First-principles data

* Cd2Zn4S5Se [P3m1]: DFT-r2SCAN harmonic average of the effective mass of holes over crystal directions 0.487 mₑ
* Mg3WN4 [I-42m]: DFT-r2SCAN harmonic average of the effective mass of holes over crystal directions 2.622 mₑ